Simulation summary

We ran TASK on r2SCAN geometries on Ta_Zn-doped Zn2SnO4 (P4122) at 6.25% site fraction, 1.5×10²¹ Ta/cm³ (periodic array of neutral dopants, site beside 6 O, at the undoped r2SCAN lattice, site symmetry 1, no spin-orbit coupling) (remark: not checked against measurements; its carriers are neither clearly free nor bound) and found that its mean energy of the lowest majority-spin Ta d level in the conduction band (above the valence band edge) is 3.44 eV, its bottom of the lowest majority-spin Ta d level in the conduction band (above the valence band edge) is 3.42 eV, its top of the lowest majority-spin Ta d level in the conduction band (above the valence band edge) is 3.46 eV, its filling of the lowest majority-spin Ta d level in the conduction band is 97 % and its share on Ta of the lowest majority-spin Ta d level in the conduction band is 74 %.